{"compound": "amorphous In-Ga-O with In:Ga = 1:2", "system": "Ga atom (bonded to 5 O; 3.74 Å from the defect) at an O vacancy (charge 0; the missing O was bonded to 3 In and 1 Ga; nearest metals Ga at 1.8 Å, In at 2.0 Å, In at 2.0 Å, In at 2.8 Å and In at 3.6 Å)", "method": "HSE06 on r²SCAN geometries", "remark": "such values missed their lab check; a learned potential made the glass", "nuclear quadrupole coupling constant C_Q of ⁷¹Ga [MHz]": 19.4}
{"compound": "amorphous In-Ga-Zn oxide (In:Ga:Zn = 2:3:1)", "system": "Ga atom (bonded to 4 O; to 5 O without the defect; 3.06 Å from the defect) at interstitial H (charge -1; as a hydroxyl; nearest metals Ga at 2.3 Å, Zn at 2.5 Å, In at 2.6 Å, Ga at 3.1 Å and In at 3.1 Å)", "method": "LAK on r²SCAN geometries", "remark": "such values missed their lab check; a learned potential made the glass; metals trap two of the electrons, and in HSE06 such forms are almost never as stable as charge +1; includes a lasting rearrangement of the glass; the sign means little, as η is near 1", "nuclear quadrupole coupling constant C_Q of ⁷¹Ga [MHz]": 9.3}
{"compound": "amorphous Ga-Zn-O with Ga:Zn = 5:1", "system": "Ga atom (bonded to 4 O; 2.55 Å from the defect) at an O vacancy holding one H (charge +1; as H on metal; the missing O was bonded to 3 Ga; nearest metals Ga at 1.7 Å, Ga at 2.7 Å, Ga at 2.8 Å, Ga at 3.1 Å and Ga at 3.4 Å)", "method": "r2SCAN", "remark": "such values missed their lab check; a learned potential made the glass; the sign means little, as η is near 1", "nuclear quadrupole coupling constant C_Q of ⁷¹Ga [MHz]": -19.7, "ηQ": 0.96}
{"compound": "amorphous In-Ga-O with In:Ga = 1:5", "system": "Ga atom (with a share of the trapped electrons; neighbours O at 1.85, 1.89 and 1.91 Å; nearest metal Ga at 2.39 Å; 1.63 Å from the defect) at an O vacancy holding one H (charge -1; as H on metal; the missing O was bonded to 1 In and 2 Ga; nearest metals Ga at 1.4 Å, Ga at 1.6 Å, In at 2.4 Å, Ga at 2.9 Å and Ga at 3.4 Å)", "method": "r2SCAN", "remark": "such values missed their lab check; a learned potential made the glass; metals trap two of the electrons, and in HSE06 such forms are almost never as stable as charge +1", "nuclear quadrupole coupling constant C_Q of ⁷¹Ga [MHz]": -18.8, "ηQ": 0.89}
{"compound": "amorphous In-Ga-Zn-O (In:Ga:Zn = 3:1:1)", "system": "Ga atom (bonded to 5 O; 3.82 Å from the defect) at an O vacancy holding two H (charge 0; as two H on metals; the missing O was bonded to 1 In and 2 Ga; nearest metals Ga at 2.0 Å, Ga at 2.2 Å, In at 2.7 Å, In at 3.4 Å and In at 3.6 Å)", "method": "HSE06 on r²SCAN geometries", "remark": "such values missed their lab check; a learned potential made the glass; the sign means little, as η is near 1", "nuclear quadrupole coupling constant C_Q of ⁷¹Ga [MHz]": 18.1}
{"compound": "amorphous Ga-Zn oxide (Ga:Zn = 2:1)", "system": "Ga atom (bonded to 4 O; 2.63 Å from the defect) at an O vacancy holding one H (charge +1; as H on metal; the missing O was bonded to 2 Ga and 1 Zn; nearest metals Ga at 2.1 Å, Zn at 2.4 Å, Ga at 2.5 Å, Ga at 2.6 Å and Zn at 3.2 Å)", "method": "LAK on r²SCAN geometries", "remark": "such values missed their lab check; a learned potential made the glass", "nuclear quadrupole coupling constant C_Q of ⁷¹Ga [MHz]": 18.5}
{"compound": "amorphous In-Ga-Zn oxide (In:Ga:Zn = 1:3:6)", "system": "Ga atom (bonded to 4 O; 3.60 Å from the defect) at an O vacancy (charge 0; the missing O was bonded to 1 Ga and 3 Zn; nearest metals Zn at 1.7 Å, Zn at 1.7 Å, Zn at 1.9 Å, Ga at 2.1 Å and Ga at 3.3 Å)", "method": "LAK on r²SCAN geometries", "remark": "such values missed their lab check; a learned potential made the glass", "nuclear quadrupole coupling constant C_Q of ⁷¹Ga [MHz]": 9.3}
{"compound": "amorphous In-Ga-Zn-O (In:Ga:Zn = 3:2:1)", "system": "Ga atom (bonded to 4 O; 3.86 Å from the defect) at an O vacancy holding one H (charge -1; as H on metal; the missing O was bonded to 1 In, 1 Ga and 1 Zn; nearest metals Zn at 1.9 Å, Ga at 1.9 Å, In at 2.2 Å, Ga at 3.2 Å and In at 3.7 Å)", "method": "HSE06 on r²SCAN geometries", "remark": "such values missed their lab check; a learned potential made the glass; metals trap two of the electrons, and in HSE06 such forms are almost never as stable as charge +1; the sign means little, as η is near 1", "nuclear quadrupole coupling constant C_Q of ⁷¹Ga [MHz]": -12.7}
{"compound": "amorphous In-Ga-Zn-O (In:Ga:Zn = 1:3:2)", "system": "Ga atom (bonded to 4 O; 2.99 Å from the defect) at interstitial H (charge -1; as a hydroxyl; nearest metals Zn at 2.6 Å, Zn at 2.7 Å, Ga at 2.7 Å, In at 2.8 Å and Ga at 2.9 Å)", "method": "HSE06 on r²SCAN geometries", "remark": "such values missed their lab check; a learned potential made the glass; metals trap two of the electrons, and in HSE06 such forms are almost never as stable as charge +1", "nuclear quadrupole coupling constant C_Q of ⁷¹Ga [MHz]": 14.3}
{"compound": "Ga2O3 with an amorphous structure", "system": "Ga atom (bonded to 4 O; 3.25 Å from the defect) at an O vacancy (charge +2; the missing O was bonded to 3 Ga; nearest metals Ga at 1.6 Å, Ga at 2.5 Å, Ga at 2.7 Å, Ga at 3.2 Å and Ga at 3.3 Å)", "method": "r2SCAN", "remark": "such values missed their lab check; a learned potential made the glass", "nuclear quadrupole coupling constant C_Q of ⁷¹Ga [MHz]": 11.2, "ηQ": 0.68}
{"compound": "amorphous In-Ga-Zn-O (In:Ga:Zn = 1:4:1)", "system": "Ga atom (bonded to 4 O; 2.39 Å from the defect) at interstitial H (charge +1; as a hydroxyl; nearest metals Ga at 2.3 Å, Ga at 2.4 Å, Zn at 2.5 Å, Zn at 2.6 Å and Ga at 3.1 Å)", "method": "LAK on r²SCAN geometries", "remark": "such values missed their lab check; a learned potential made the glass", "nuclear quadrupole coupling constant C_Q of ⁷¹Ga [MHz]": -7.4}
{"compound": "amorphous InGaZnO4 (cooled at 3 K/ps)", "system": "Ga atom (bonded to 4 O; 3.13 Å from the defect) at an O vacancy (charge +2; the missing O was bonded to 1 In and 1 Ga; nearest metals In at 2.3 Å, Zn at 2.9 Å, Ga at 3.1 Å, In at 3.2 Å and In at 3.3 Å)", "method": "HSE06 on r²SCAN geometries", "remark": "such values missed their lab check; a learned potential made the glass; includes a lasting rearrangement of the glass", "nuclear quadrupole coupling constant C_Q of ⁷¹Ga [MHz]": 22.7}
{"compound": "amorphous In-Ga-O with In:Ga = 1:1", "system": "Ga atom (with a share of the trapped electrons; neighbours O at 1.89, 1.90 and 1.94 Å; nearest metal In at 2.66 Å; 1.97 Å from the defect) at an O vacancy holding one H (charge -1; as H on metal; the missing O was bonded to 1 In and 2 Ga; nearest metals Ga at 2.0 Å, Ga at 2.2 Å, In at 2.3 Å, In at 2.8 Å and In at 3.5 Å)", "method": "HSE06 on r²SCAN geometries", "remark": "such values missed their lab check; a learned potential made the glass; metals trap two of the electrons, and in HSE06 such forms are almost never as stable as charge +1; includes a lasting rearrangement of the glass", "nuclear quadrupole coupling constant C_Q of ⁷¹Ga [MHz]": -25.3, "ηQ": 0.34}
{"compound": "amorphous Ga-Zn-O with Ga:Zn = 1:1", "system": "Ga atom (bonded to 4 O; 3.05 Å from the defect) at an O vacancy (charge +2; the missing O was bonded to 2 Ga and 1 Zn; nearest metals Ga at 3.0 Å, Zn at 3.0 Å, Ga at 3.0 Å, Ga at 3.0 Å and Ga at 3.7 Å)", "method": "LAK on r²SCAN geometries", "remark": "such values missed their lab check; a learned potential made the glass; includes a lasting rearrangement of the glass; the sign means little, as η is near 1", "nuclear quadrupole coupling constant C_Q of ⁷¹Ga [MHz]": 24.7}
{"compound": "amorphous In-Ga-Zn oxide (In:Ga:Zn = 1:2:1)", "system": "Ga atom (bonded to 4 O; 2.60 Å from the defect) at an O vacancy with one H 3.3 Å away (charge -1; as H on metal; the missing O was bonded to 2 Ga and 1 Zn; the metals nearest to the vacant site are In at 1.5 Å, Ga at 1.8 Å, Zn at 2.1 Å, In at 3.2 Å and Ga at 3.3 Å)", "method": "r2SCAN", "remark": "such values missed their lab check; a learned potential made the glass; metals trap two of the electrons, and in HSE06 such forms are almost never as stable as charge +1; the sign means little, as η is near 1", "nuclear quadrupole coupling constant C_Q of ⁷¹Ga [MHz]": 12.7, "ηQ": 0.94}
{"compound": "amorphous In-Ga-Zn-O (In:Ga:Zn = 10:1:1)", "system": "Ga atom (bonded to 4 O; 1.50 Å from the defect) at an O vacancy (charge 0; the missing O was bonded to 2 Ga and 1 Zn; nearest metals Ga at 1.5 Å, Ga at 1.7 Å, Zn at 2.1 Å, Ga at 3.2 Å and In at 3.5 Å)", "method": "LAK on r²SCAN geometries", "remark": "such values missed their lab check; a learned potential made the glass; it may ionize in a larger cell", "nuclear quadrupole coupling constant C_Q of ⁷¹Ga [MHz]": -16.6}